First-principles data

Calculations on Se on O's site in monoclinic ZrO2 (P21/c) (on the O site with 3 Zr neighbours at a mean 2.09 Å, net spin 1 μB at charge +1 and 0 μB at charge 0) with r2SCAN + one-dimensional multiphonon theory with HSE06 coupling (remark: it has rearranged away from the named sites; one charge is never the lowest (negative U); other routes probably dominate; depends on where the coupling is taken; such values missed their lab check badly, and real capture can be far faster) yield an electron trapping cross-section at 300 K, direct multiphonon mechanism, trap charge +1 before capture of 4.4e-20 cm².

With r²SCAN, we obtain for a La_Hf-W_Hf pair in ordered Hf0.5Zr0.5O2 (Pc) (an ordered alloy, in its lowest form at each charge) (remark: not checked against measurements) a relaxation volume in charge state +1 with the Fermi level at the valence band maximum of 10.1 Å3, a relaxation volume of the defect with charge +1, electron chemical potential at the CBM of 12.2 Å3, a rate of change of the formation energy with equibiaxial tensile strain in (001), charge +1, Fermi level at the top of the valence band of -205 meV/% and a strain derivative of the defect formation energy under uniaxial tension along [100], charge state +1, Fermi level at the VBM of -87 meV/%.

Calculations on an unsupported (001) film with a thickness of 3.21 nm, made of tetragonal Al-Ti compound Al3Ti (I4/mmm) (D022 structure, 15 atomic layers, both faces Al-terminated, 300 K, current along [110]) with RPBE on rescaled r2SCAN geometries (remark: not checked against measurements) yield a ballistic Landauer conductance per unit width at μ − E_F = -0.2 eV of 18.7 G₀/nm, a ballistic Landauer conductance per unit width at μ − E_F = -0.1 eV of 16.8 G₀/nm, a ballistic Landauer conductance per unit width at μ − E_F = +0.1 eV of 15.3 G₀/nm and a ballistic Landauer conductance per unit width at μ − E_F = +0.2 eV of 14.7 G₀/nm.

With HSE06//r2SCAN+rVV10, we obtain for the reaction HCl(g) → HCl(surface, split or whole) on siloxane-bridged α-quartz SiO2(0001) with 2.8 HCl/nm² adsorbed on the bare surface (1.44 nm² cell) (remark: not checked against measurements; a rebuilt layer, which a real surface needn't reach) an average reaction energy from zero to this coverage of -0.61 eV and a ΔE_r averaged over the coverage interval starting at 1.4 nm⁻² and ending at this coverage of -0.51 eV.